With PBEsol, we obtain for the (010) surface of barium orthosilicate in P21/m, No. 11 (d_slab = 14.2 Å) a calculated band gap Eg of 3.7 eV.

Calculations on SnPb5S3Te2Se in Cm, No. 8 with HSE06 yield a calculated band gap Eg of 0.9 eV.

With PBEsol, we obtain for Hf3Cu4SiGe in P-6, No. 174 a calculated band gap Eg of 0.0 eV.

Calculations on the (100) surface of ZrInTe in I4/mmm, No. 139 (d_slab = 8.0 Å) with HSE12s yield a calculated band gap Eg of 0.0 eV.

Calculations on a (001) thin film of BaCuSe2 (approximately 9 Å thick, indexed in the ordered unit cell, with Te on the outermost Se sites) with HISS yield a calculated band gap Eg of 0.0 eV.

Calculations on YGe3 in Cmcm, No. 63 with PBEsol yield a calculated band gap Eg of 0.0 eV.

Calculations on Pb3SSeTe in C2/m, No. 12 with HISS yield a calculated band gap Eg of 0.9 eV.

Calculations on the (100) surface of Sr2In3Bi2 in C2/m (11.2 Å film) with LDA yield a calculated band gap Eg of 0.0 eV.

With HSE06, we obtain for ordered WTe1.25S0.75 in Cm, No. 8 a calculated band gap Eg of 1.2 eV.

With HSEsol, we obtain for the (110) surface of Ti7Nb3 in C2/m, No. 12 (d_slab = 13.0 Å) a calculated band gap Eg of 0.0 eV. In experiments on bulk Ti7Nb3 (phase not stated), the band gap is 0 eV (a metal, no gap).

With HSEsol, we obtain for ordered IrSbTe0.25S0.75 in R3, No. 146 a calculated band gap Eg of 1.8 eV.

Calculations on the (100) surface of ScBiO3 in P21/c, No. 14 (d_slab = 13.0 Å) with HSE06 yield a calculated band gap Eg of 4.1 eV.

Calculations on the (110) surface of Au4Al3 in I4/mmm (4.9 Å film) with PBEsol yield a calculated band gap Eg of 0.0 eV.

Calculations on the (010) surface of Ag2HgSnS3Te in Cm, No. 8 (d_slab = 16.3 Å) with HSE06 yield a calculated band gap Eg of 1.5 eV.

Calculations on the (110) surface of VRuRhZn in F-43m, No. 216 (d_slab = 6.3 Å) with r2SCAN+SOC yield a calculated band gap Eg of 0.0 eV.

Calculations on SrPb3O4 in Pm-3m with r2SCAN yield a calculated band gap Eg of 0.0 eV.

With HSE06, we obtain for the (100) surface of Pd2AuGa2 in P4/mbm (10.7 Å film) a calculated band gap Eg of 0.0 eV.

Calculations on Ni6SbTe2 in I4mm, No. 107 with HSE12 yield a calculated band gap Eg of 0.0 eV.

Calculations on the (110) surface of HfFeIrGa in F-43m (6.5 Å film) with HSE03 yield a calculated band gap Eg of 0.0 eV.

Calculations on the (001) surface of Fe3Ni2 in Pmna, No. 53 (d_slab = 11.3 Å) with r2SCAN+rVV10 yield a calculated band gap Eg of 0.0 eV.

With HSE06, we obtain for CaCo2BP in I4mm, No. 107 a calculated band gap Eg of 0.0 eV.

Calculations on the (101) surface of MnAl in P4/mmm (6.4 Å film) with PBEsol+SOC yield a calculated band gap Eg of 0.0 eV.

Calculations on HfNAt in Pmmn, No. 59 with HSE06+D3 yield a calculated band gap Eg of 1.9 eV.

With PBEsol, we obtain for ordered Cs0.5Rb0.5CdSb in P4mm, No. 99 a calculated band gap Eg of 0.0 eV.